Within DFT (r2SCAN), AmLi$_4$N$_4$Zr in P-3m1, #164 is found to have a density of 6.44 g cm⁻³, a cohesive energy of the solid of 4.42 eV atom⁻¹ and a total DOS at the Fermi energy of 0.09 per eV per atom.